Computed values

Li2Sc2CO2 (space group R-3m, rhombohedral) was studied in DFT-PBEsol, where its shear modulus G equals 103 GPa and its modulus of elasticity in tension equals 246 GPa. Within r2SCAN+rVV10, In2C3Te3 (space group P-3m1, trigonal) is found to have a shear modulus G of 20 GPa and a modulus of elasticity in tension of 53 GPa.